DFT results

At the rev-vdW-DF2 level, the band of the scissor of OH2 bonded to Ga (the higher in wavenumber of 2 such; one mode per cell) on GaN(0001), with OH on three in four of the top Ga atoms and H2O on the rest (1.0 nm² cell) (remark: the slab has an unscreened polarization field) shows a harmonic wavenumber of 1532 cm-1.
At the rev-vdW-DF2 level, the band of the antisymmetric Si-H stretch of SiH3 bonded to Si (4 modes per cell) at the reacting site after the step Si2H6(g) → SiH3* + SiH3* (at an adatom and the nearest rest atom (bare Si and bare Si)) on clean Si(111)-2×2 with adatoms (cell area 1.5 nm²) (remark: the product may have lower forms) shows a harmonic wavenumber (intensity-weighted mean) of 2136 cm-1.
According to r2SCAN+rVV10, the band of the Hf-O stretch of OH bonded to Hf (mixed with the Hf-O stretch of O bonded to two Hf; skeletal bend at Hf bonded to five O; one mode per cell) at the reacting site after the step Hf-O-H* + HfCl4 → Hf-O-HfCl3* + HCl (earlier: HfCl4 binds at O-H and loses Cl as HCl, then H2O replaces the grafted group's Cl with OH, releasing HCl (three times)) on α-cristobalite SiO2(101) surface with 4.9 single silanol groups per nm² (cell area 1.6 nm²) (remark: such values missed their lab check in r2SCAN+rVV10; the product may have lower forms) has a harmonic wavenumber of 643 cm-1 and a harmonic wavenumber with D in place of H of 626 cm-1.
According to r2SCAN+rVV10, the band of the antisymmetric Mo-C stretch of C bonded to Mo and O (mixed with the skeletal bend at Mo bonded to five C and O; skeletal bend at C bonded to Mo and O; the lower in wavenumber of 2 such; one mode per cell) at the reacting site after the step Mo(CO)6 → Mo(CO)5* + CO on hydroxylated monoclinic HfO2(-111) with terminal and bridging OH densities of 2.3 and 2.3 nm⁻² respectively (cell area 1.3 nm²) (remark: such values missed their lab check in r2SCAN+rVV10; the product may have lower forms) has a harmonic wavenumber of 360 cm-1 and a harmonic wavenumber with D in place of H of 359 cm-1.
At the PBEsol at r2SCAN's lattice level, B on Si's site next to a vacancy of Si in zinc-blende SiGe [F-43m] (an ordered alloy, charge -1, Cs symmetry, local vibrational mode: the 3rd highest of 3, mainly a stretch of Ge-B) (remark: another spin is lower in r2SCAN) shows a harmonic wavenumber (64-site cell, one k-point) of 495 cm-1.
At the PBEsol at r2SCAN's lattice level, B on Si's site next to interstitial C in 4H-SiC [P63mc] (4H polytype, charge -1, Cs symmetry, local vibrational mode: the highest of 3, shared by the defect's B and C) shows a harmonic wavenumber of 1277 cm-1.
At the r2SCAN+rVV10 level, a gain peak (mostly the N-H stretch of NH bonded to N and two Ru) in the infrared difference spectrum (after less before, reacting groups only, field normal to the surface, 20 cm-1 line width) of the step N2H4 → NHNH2* + H* (N2H4 dissociates at a bond to H) on bare Ru(0001) (1.0 nm² cell) (remark: such values missed their lab check in r2SCAN+rVV10; the product may have lower forms) shows a harmonic wavenumber of 3402 cm-1.
According to PBEsol at r2SCAN's lattice, the (H(i)–C(O)) defect complex in α-Al2O3 [R-3c] (charge +3, C1 symmetry, local vibrational mode: the highest of 4, mainly a stretch of C-H) has a harmonic wavenumber of 3128 cm-1.